[RPBE against the same mixture] CaFeF5 [C2/c], compare: mixture: RPBE formation energy with respect to the mixture of competing phases = -12 meV per atom
[RPBE against the same mixture] GeB4O8 [C2/c], compare: mixture: RPBE formation energy with respect to the mixture of competing phases = -89 meV per atom
[RPBE against the same mixture] tetragonal BeMnO2 [P-4m2], compare: mixture: RPBE formation energy with respect to the mixture of competing phases = 36 meV per atom
[RPBE against the same mixture] trigonal MoB3P5 [P3m1], compare: mixture: RPBE formation energy with respect to the mixture of competing phases = 38 meV per atom